DFT results

The (110) surface of Ti2NbZn3 in P4/mmm (7.9 Å film) was studied in DFT-PBEsol, where its surface formation energy equals 2.01 J/m^2.

Within hybrid DFT (HSE06), trigonal MgCd3Zn2S6 (10-10) in P31m (6.0 Å thick layer) is found to have a surface formation energy of 0.38 J/m^2.

Within PET-MAD-S 1.6 (machine-learned potential), hexagonal Au2CuSn3 (11-20) in P6322 (3.7 Å thick layer) (remark: doubtful) is found to have a surface formation energy of 0.58 J/m^2.

Within r2SCAN+rVV10, monoclinic Y6SbTe3S2 (0 1 0) in C2/m (6.2 Å thick layer) is found to have a surface formation energy of 1.10 J/m^2.

barytocalcite Ba0.5Ca0.5CO3 (0 1 0) (10.4 Å thick layer) was studied in HISS (remark: doubtful: it includes the strain energy of another functional's geometry), where its surface formation energy equals 0.81 J/m^2.

Within mBEEF, orthorhombic Hf3Pd2NiGaAl2 (0 1 0) in Amm2 (12.2 Å thick layer) (remark: doubtful: it includes the strain energy of another functional's geometry) is found to have a surface formation energy of 2.06 J/m^2.

tetragonal CoIn2 (1 0 1) in I4/mcm (4.2 Å thick layer) was studied in hybrid DFT (HSE06) (remark: doubtful: it includes the strain energy of another functional's geometry), where its surface formation energy equals 0.91 J/m^2.

Within DFT (r2SCAN), hexagonal MnCuGa (10-10) in P63/mmc (10.6 Å thick layer) is found to have a surface formation energy of 1.70 J/m^2.